cubic SnCu₂Ag in F4̄3m / DFT (PBEsol) / near-Fermi-level density of states (DOS, window half-width ≈ 0.2 eV): 0.216 states/eV per atom / mean Fermi speed: 12.23 10⁵ m/s